Computed values

BEEF-vdW on rescaled rev-vdW-DF2 geometries predicts that substitutional Al on one Si site 0.5 Å below the Si-terminated (112) surface of tetragonal MoSi2 (remark: the same calculation in rev-vdW-DF2 missed its lab check on pure metals) has a substitutional formation energy E_form (Al supplied by solid aluminum, Si removed to solid silicon) of -0.02 eV and a ΔE_seg (this site minus the equivalent site at 4.4 Å depth) of -0.19 eV.